Crystal, Case, Theory, Remark, Result
amorphous In-Ga-Zn oxide (In:Ga:Zn = 1:1:2), O atom (of those within 4 Å) whose 1s level changes most at an O vacancy holding one H (charge -1; with two electrons trapped on metals), r²SCAN, such values missed their lab check; a learned potential made the glass; most sites may ionize in a larger cell; some sites include a lasting rearrangement of the glass; most sites are probably less stable than at charge +1, "¹⁷O quadrupole coupling constant magnitude C_Q averaged over the 3 sites where the ¹⁷O bonds to 1 In, 1 Ga and 2 Zn 2.49 MHz; ¹⁷O C_Q magnitude (mean of the 3 sites with 1 In and 3 Zn neighbors) 2.24 MHz; mean ¹⁷O abs(C_Q), 4 sites bonded to 3 Zn 4.68 MHz"
amorphous oxide with a metal composition of In:Ga:Zn = 2:1:2, hydroxyl's O at an O vacancy holding two H (charge +2), r²SCAN, such values missed their lab check; a learned potential made the glass; some sites aren't minima in HSE06; some sites include a lasting rearrangement of the glass, "site-averaged magnitude of C_Q for ¹⁷O (7 sites) 5.02 MHz; minimum magnitude of the ¹⁷O quadrupolar coupling constant C_Q over 7 sites 3.42 MHz; unsigned ¹⁷O QCC (C_Q), max. over 7 sites 6.44 MHz; 1σ width of the distribution of oxygen-17 quadrupolar coupling (C_Q) magnitudes over 7 sites 1.08 MHz"
a-In-Ga-O (cation ratio In:Ga = 2:1), O atom (of those within 4 Å) whose 1s level changes most at an O vacancy (charge 0), r²SCAN, such values missed their lab check; a learned potential made the glass; some sites may ionize in a larger cell; some sites aren't minima in HSE06; some sites include a lasting rearrangement of the glass, "¹⁷O C_Q magnitude (mean of the 8 sites with 3 In and 1 Ga neighbors) 2.70 MHz; mean ¹⁷O abs(C_Q), 3 sites bonded to 4 In 3.21 MHz; ¹⁷O C_Q magnitude (mean of the 5 sites with 1 In and 2 Ga neighbors) 4.25 MHz"
"a-InGaZnO₄ (low density, 5.24 g/cc)", O atom (of those within 4 Å) whose 1s level changes most at an O vacancy (charge 0), r²SCAN, such values missed their lab check; a learned potential made the glass; some sites aren't minima in HSE06; some sites include a lasting rearrangement of the glass, "¹⁷O quadrupole coupling constant magnitude C_Q averaged over the 8 sites where the ¹⁷O bonds to 1 In, 1 Ga and 1 Zn 4.58 MHz"